TiCuZn11 in C2/m was studied in r2SCAN, where its Fermi-level density of states equals 0.23 per eV per atom.
orthorhombic BaSrCu2As4 (barium strontium copper arsenide) in Amm2 was studied in r2SCAN, where its Fermi-level density of states equals 0.27 per eV per atom.
Within r2SCAN+rVV10, Y4Te3 in I-43d is found to have a Fermi-level density of states of 0.26 per eV per atom.
orthorhombic Zr3NiIr2Zn2Al in Amm2 was studied in r2SCAN, where its Fermi-level density of states equals 0.75 per eV per atom.
monoclinic Sn5Po6 in C2/m was studied in r2SCAN+rVV10, where its Fermi-level density of states equals 0.60 per eV per atom.
monoclinic Sc3SbTe2 in C2/c was studied in r2SCAN+rVV10, where its Fermi-level density of states equals 0.56 per eV per atom.
Within r2SCAN+rVV10, rhombohedral MnCr4Te8 (manganese chromium telluride) in R-3m is found to have a Fermi-level density of states of 0.32 per eV per atom.
pyrite CuS2 was studied in r2SCAN+rVV10, where its Fermi-level density of states equals 0.48 per eV per atom.